Within r²SCAN+rVV10, the ligand transfer F* + SiCl4 → Cl* + SiFCl3, which hands Cl to a top Ga atom (originally bonded to 3 F and 2 O; already with 1 Cl in place of as many F) on fluorinated β-Ga<sub>2</sub>O<sub>3</sub>(010) with 11.6 F/nm² (cell area 1.37 nm²) (remark: the surface is metastable, as it has a lower form) is found to have a new Cl–Ga bond length in the product of 2.41 angstrom.